r2SCAN+rVV10 predicts that a shorted capacitor of tetragonal (P4mm) BaTiO3 (001) on SrO-ended SrRuO3(001) and under SrO-ended SrVO3(001) (17 cation planes thick, ending in TiO2, cubic perovskite SrRuO3 and cubic perovskite SrVO3 strained to fit the film, abrupt single-domain model) (remark: not checked against measurements) has a lower principal strain of the bottom electrode to fit the film (positive if tensile) of 1.2 %, a higher principal strain of the bottom electrode to fit the film (positive if tensile) of 1.2 %, a lower principal strain of the top electrode to fit the film (positive if tensile) of 3.8 % and a higher principal strain of the top electrode to fit the film (positive if tensile) of 3.8 %.